Compound; Symmetry; Case; Functional; Mean distance to the nearest neighbour [Å]; Mean distance from the Ca site to its 15 nearest neighbours [Å]
CaSn; Cmcm, no. 63; in the unit cell of BaSn; GGA-PBEsol; 3.306; 4.069